## CdInGaSe2Te2 (space group C2), at 2 GPa
PBEsol results
remark: doubtful
mean high-frequency relative permittivity: 9.545
isotropically averaged refractive index n(λ → ∞): 3.090

## CdRbSbBr6 (space group P312)
PBEsol results
mean high-frequency relative permittivity: 3.705
isotropically averaged refractive index n(λ → ∞): 1.925
ne − no: -0.239

## Mg3SeS2 (space group Cmcm)
HLE16 results
mean high-frequency relative permittivity: 4.821
isotropically averaged refractive index n(λ → ∞): 2.196

## Hf3Sr2S8 (space group C2/m)
r2SCAN results
mean high-frequency relative permittivity: 5.628
isotropically averaged refractive index n(λ → ∞): 2.372

## Sr6Te5Se (space group C2/m)
r2SCAN results
mean high-frequency relative permittivity: 5.232
isotropically averaged refractive index n(λ → ∞): 2.287

## MgCaSi2P4 (space group I-4)
PBEsol results
remark: doubtful
mean high-frequency relative permittivity: 10.60
isotropically averaged refractive index n(λ → ∞): 3.256

## PdCsBr3 (space group C2/m), (100)-plane biaxial strain: +4.5%, cell clamped out of plane
PBEsol results
remark: doubtful
mean high-frequency relative permittivity: 3.556
isotropically averaged refractive index n(λ → ∞): 1.886

## TiK2Cl2I4 (space group C2/m)
HLE16 results
remark: doubtful
mean high-frequency relative permittivity: 3.970
isotropically averaged refractive index n(λ → ∞): 1.992

## ZnAu2SiSe2S2 (space group C2)
PBEsol results
remark: doubtful
mean high-frequency relative permittivity: 9.714
isotropically averaged refractive index n(λ → ∞): 3.117

## magnesium cyanamide (space group R-3m), strained +2.25% in shear between [11-20] and [1-100]
LDA results
mean high-frequency relative permittivity: 3.363
isotropically averaged refractive index n(λ → ∞): 1.834

## LiCdInSe3 (space group Cm), +2.4% biaxial strain in the (001) plane, other dimensions held
PBEsol results
remark: doubtful
mean high-frequency relative permittivity: 6.664
isotropically averaged refractive index n(λ → ∞): 2.581

## Ba3SiS4O (space group R3m)
r²SCAN+D3(BJ)-ATM results
mean high-frequency relative permittivity: 4.220
isotropically averaged refractive index n(λ → ∞): 2.054
ne − no: -0.143

## TiRaO3 (space group Pm-3m)
r²SCAN+D3(BJ) results
mean high-frequency relative permittivity: 6.213
isotropically averaged refractive index n(λ → ∞): 2.493
ne − no: 0.000

## CsCuClBr (space group Cmcm)
PBEsol results
mean high-frequency relative permittivity: 3.864
isotropically averaged refractive index n(λ → ∞): 1.966

## SnY2Se4 (space group C2/m)
PBEsol results
remark: doubtful
mean high-frequency relative permittivity: 9.796
isotropically averaged refractive index n(λ → ∞): 3.130

## Y4Se3O4 (space group Amm2)
PBEsol results
remark: doubtful
mean high-frequency relative permittivity: 12.00
isotropically averaged refractive index n(λ → ∞): 3.464

## MgCaRb2As2 (space group P-4m2)
PBEsol results
remark: doubtful
mean high-frequency relative permittivity: 6.577
isotropic average of the lattice thermal conductivity tensor at 300 K: 1.487 W/(m·K)
phonon thermal conductivity perpendicular to the c-axis at 300 K: 1.757 W/(m·K)
lattice contribution to the c-axis thermal conductivity at 300 K: 0.946 W/(m·K)
average lattice thermal conductivity of the isotopically pure crystal at 300 K: 1.500 W/(m·K)
isotropically averaged refractive index n(λ → ∞): 2.564

## LiNa3H4Se4 (space group P1)
r²SCAN+D3(BJ) results
mean high-frequency relative permittivity: 2.838
isotropically averaged refractive index n(λ → ∞): 1.685

## Rb2AgCl7 (space group I4/mmm)
r2SCAN results
remark: doubtful
mean high-frequency relative permittivity: 5.147
isotropically averaged refractive index n(λ → ∞): 2.269

## LaY3O8 (space group Cm)
PBEsol results
mean high-frequency relative permittivity: 4.318
isotropically averaged refractive index n(λ → ∞): 2.078

## SnCa2Se3 (space group Immm)
r2SCAN results
mean high-frequency relative permittivity: 8.981
isotropically averaged refractive index n(λ → ∞): 2.997

## NaKS (space group P4/nmm)
r2SCAN results
mean high-frequency relative permittivity: 3.244
isotropically averaged refractive index n(λ → ∞): 1.801
ne − no: 0.006

## Zn3Cd2S3Se2 (space group Imm2)
PBEsol results
remark: doubtful
mean high-frequency relative permittivity: 6.823
isotropically averaged refractive index n(λ → ∞): 2.612

## Zn3CdO2S2 (space group C2), +3% biaxial strain in the (001) plane, other dimensions held
r²SCAN+D4 results
remark: doubtful
mean high-frequency relative permittivity: 5.482
isotropically averaged refractive index n(λ → ∞): 2.341